Calculated properties

| formula | space group | method | result |
|---|---|---|---|
| KGa₃Br₈ | C2/m | r2SCAN+SOC | valence-band spin-splitting energy 0.00 meV; α (VB spin splitting) 0.00 eV Å; conduction-band spin splitting 0.00 meV; k-linear conduction-band spin-splitting coefficient 0.00 eV Å |
| C₂₈H₁₆N₄O₂S₂ | P-1 | r2SCAN+SOC | valence-band spin-splitting energy 0.00 meV; α (VB spin splitting) 0.00 eV Å; conduction-band spin splitting 0.00 meV; k-linear conduction-band spin-splitting coefficient 0.00 eV Å |
| C₅H₅N₅ | P2₁/c | r2SCAN+SOC | valence-band spin-splitting energy 0.00 meV; α (VB spin splitting) 0.00 eV Å; conduction-band spin splitting 0.00 meV; k-linear conduction-band spin-splitting coefficient 0.00 eV Å |
| C₉H₁₀N₂OS | P2₁ | r2SCAN+SOC | valence-band spin-splitting energy 0.00 meV; conduction-band spin splitting 0.00 meV |
| Ag₂HgSiS₄ | Pmn2₁ | r2SCAN+SOC | valence-band spin-splitting energy 0.00 meV; conduction-band spin splitting 0.00 meV |
| Li₂SrCu₂N₂ | I4₁/amd | r2SCAN+SOC | valence-band spin-splitting energy 0.00 meV; α (VB spin splitting) 0.00 eV Å; conduction-band spin splitting 0.00 meV; k-linear conduction-band spin-splitting coefficient 0.00 eV Å |
| AgCu₂PS₄ | Pmn2₁ | r2SCAN+SOC | valence-band spin-splitting energy 0.00 meV; conduction-band spin splitting 0.00 meV |
| Ba₅Mo₂N₇ | P-1 | r2SCAN+SOC | valence-band spin-splitting energy 0.00 meV; α (VB spin splitting) 0.00 eV Å; conduction-band spin splitting 0.00 meV; k-linear conduction-band spin-splitting coefficient 0.00 eV Å |